Computed values

Crystal  Symmetry  Case  Method  Result
rhombohedral VAl2O4  R-3m, #166  -  r2SCAN+U  density 3.75 g/cm³; energy above competing phases 171 meV/atom; states at Fermi level 0.17 per eV per atom
tetragonal Ta5ZrC2  P4mm, #99  -  DFT-r2SCAN  density 13.81 g/cm³; energy above competing phases 112 meV/atom; cohesive energy 8.01 eV/atom; states at Fermi level 0.57 per eV per atom
GaSiO2(BO3)  P1  -  DFT-r2SCAN  density 3.69 g/cm³; energy above competing phases 74 meV/atom; cohesive energy 6.01 eV/atom
K4LiMn3H12  Im-3m  -  DFT-r2SCAN  density 2.29 g/cm³; cohesive energy 2.35 eV/atom; states at Fermi level 0.122 per eV per atom
trigonal Ti3ScSb4  P-3m1, #164  -  r2SCAN+rVV10  density 6.17 g/cm³
orthorhombic Zr2CuN3  Pnma, #62  NM calculation  DFT-r2SCAN  density 6.64 g/cm³; cohesive energy 6.26 eV/atom
hexagonal PtY2As2  P63mc, #186  -  DFT-r2SCAN  density 7.82 g/cm³; energy above competing phases 32 meV/atom; cohesive energy 5.45 eV/atom; states at Fermi level 0.14 per eV per atom
HfTi2C2  R-3m  -  DFT-r2SCAN  density 7.53 g/cm³; energy above competing phases 71 meV/atom; cohesive energy 7.03 eV/atom; states at Fermi level 0.55 per eV per atom